Calculated properties

Sc2Pd5Ge (space group Pbam) by r2SCAN -> plasma energy ħω_p 2.90 eV, √⟨v_F²⟩ 2.99 ×10⁵ m/s, resistivity–mean free path product (ρλ) 18.7 ×10⁻¹⁶ Ω m², smallest intraband plasma frequency 2.56 eV, ħω_p (max) 3.06 eV, figure of merit ρλ along the optimal transport axis 16.8 ×10⁻¹⁶ Ω m²
TiNi2Ir (space group P4/mmm) by r2SCAN -> plasma energy ħω_p 3.83 eV, √⟨v_F²⟩ 3.71 ×10⁵ m/s, resistivity–mean free path product (ρλ) 14.4 ×10⁻¹⁶ Ω m², smallest intraband plasma frequency 3.57 eV, ħω_p (max) 4.31 eV, figure of merit ρλ along the optimal transport axis 11.2 ×10⁻¹⁶ Ω m²
Ba2Cu2CoAmO7 (space group Pmm2) by r2SCAN+U -> plasma energy ħω_p 1.13 eV, √⟨v_F²⟩ 2.44 ×10⁵ m/s, resistivity–mean free path product (ρλ) 119 ×10⁻¹⁶ Ω m², smallest intraband plasma frequency 0.07 eV, ħω_p (max) 1.96 eV, figure of merit ρλ along the optimal transport axis 40.1 ×10⁻¹⁶ Ω m²
Ni3VSeS3 (space group R3m) by r2SCAN -> plasma energy ħω_p 1.32 eV, √⟨v_F²⟩ 2.07 ×10⁵ m/s, resistivity–mean free path product (ρλ) 64.3 ×10⁻¹⁶ Ω m², smallest intraband plasma frequency 1.27 eV, ħω_p (max) 1.40 eV, figure of merit ρλ along the optimal transport axis 59.2 ×10⁻¹⁶ Ω m²
BaYPt2P2 (space group P-3m1) by r2SCAN -> plasma energy ħω_p 3.87 eV, √⟨v_F²⟩ 8.02 ×10⁵ m/s, resistivity–mean free path product (ρλ) 26.9 ×10⁻¹⁶ Ω m², smallest intraband plasma frequency 0.63 eV, ħω_p (max) 4.72 eV, figure of merit ρλ along the optimal transport axis 18.1 ×10⁻¹⁶ Ω m²
TaFe4Pt (space group F-43m) by r2SCAN -> plasma energy ħω_p 2.99 eV, √⟨v_F²⟩ 3.92 ×10⁵ m/s, resistivity–mean free path product (ρλ) 23.1 ×10⁻¹⁶ Ω m², spin polarization P of the electric current 57 %
CaMg2Au2Ga2 (space group R-3m) by r2SCAN -> plasma energy ħω_p 5.70 eV, √⟨v_F²⟩ 8.57 ×10⁵ m/s, resistivity–mean free path product (ρλ) 13.5 ×10⁻¹⁶ Ω m², smallest intraband plasma frequency 4.90 eV, ħω_p (max) 6.06 eV, figure of merit ρλ along the optimal transport axis 12.5 ×10⁻¹⁶ Ω m²
Sc4Ni2PdAu (space group R-3m) by r2SCAN -> plasma energy ħω_p 5.24 eV, √⟨v_F²⟩ 5.48 ×10⁵ m/s, resistivity–mean free path product (ρλ) 10.3 ×10⁻¹⁶ Ω m², smallest intraband plasma frequency 5.21 eV, ħω_p (max) 5.25 eV, figure of merit ρλ along the optimal transport axis 10.3 ×10⁻¹⁶ Ω m²
ScNi6Ge4 (space group P-6m2) by r2SCAN -> plasma energy ħω_p 2.83 eV, √⟨v_F²⟩ 2.66 ×10⁵ m/s, resistivity–mean free path product (ρλ) 20.1 ×10⁻¹⁶ Ω m², smallest intraband plasma frequency 2.70 eV, ħω_p (max) 3.09 eV, figure of merit ρλ along the optimal transport axis 16.2 ×10⁻¹⁶ Ω m²
KSr3(CO3)4 (space group R32) by r2SCAN -> plasma energy ħω_p 0.61 eV, √⟨v_F²⟩ 0.56 ×10⁵ m/s, resistivity–mean free path product (ρλ) 76.3 ×10⁻¹⁶ Ω m², smallest intraband plasma frequency 0.47 eV, ħω_p (max) 0.68 eV, figure of merit ρλ along the optimal transport axis 65.6 ×10⁻¹⁶ Ω m²
BaAg2In6 (space group P4/mmm) by r2SCAN -> plasma energy ħω_p 5.30 eV, √⟨v_F²⟩ 9.45 ×10⁵ m/s, resistivity–mean free path product (ρλ) 17.7 ×10⁻¹⁶ Ω m², smallest intraband plasma frequency 3.51 eV, ħω_p (max) 6.00 eV, figure of merit ρλ along the optimal transport axis 14.4 ×10⁻¹⁶ Ω m²
Hf2Ni3As3 (space group Pnma) by r2SCAN -> plasma energy ħω_p 2.35 eV, √⟨v_F²⟩ 2.62 ×10⁵ m/s, resistivity–mean free path product (ρλ) 24.9 ×10⁻¹⁶ Ω m², smallest intraband plasma frequency 2.18 eV, ħω_p (max) 2.64 eV, figure of merit ρλ along the optimal transport axis 20.2 ×10⁻¹⁶ Ω m²
La2PdZn7 (space group P-4m2) by r2SCAN -> plasma energy ħω_p 4.28 eV, √⟨v_F²⟩ 4.72 ×10⁵ m/s, resistivity–mean free path product (ρλ) 13.7 ×10⁻¹⁶ Ω m², smallest intraband plasma frequency 3.50 eV, ħω_p (max) 4.62 eV, figure of merit ρλ along the optimal transport axis 11.5 ×10⁻¹⁶ Ω m²
Cr2Pu3N6 (space group I4/mmm) by r2SCAN -> plasma energy ħω_p 1.66 eV, √⟨v_F²⟩ 1.65 ×10⁵ m/s, resistivity–mean free path product (ρλ) 33.7 ×10⁻¹⁶ Ω m², smallest intraband plasma frequency 0.42 eV, ħω_p (max) 2.01 eV, figure of merit ρλ along the optimal transport axis 23.3 ×10⁻¹⁶ Ω m²
Y2Rh3Au (space group R-3m) by r2SCAN -> plasma energy ħω_p 4.00 eV, √⟨v_F²⟩ 3.92 ×10⁵ m/s, resistivity–mean free path product (ρλ) 12.9 ×10⁻¹⁶ Ω m², smallest intraband plasma frequency 3.85 eV, ħω_p (max) 4.28 eV, figure of merit ρλ along the optimal transport axis 11.5 ×10⁻¹⁶ Ω m²
V8GaC4 (space group C2/m) by r2SCAN -> plasma energy ħω_p 2.34 eV, √⟨v_F²⟩ 1.84 ×10⁵ m/s, resistivity–mean free path product (ρλ) 18.0 ×10⁻¹⁶ Ω m², smallest intraband plasma frequency 1.83 eV, ħω_p (max) 2.89 eV, figure of merit ρλ along the optimal transport axis 11.9 ×10⁻¹⁶ Ω m²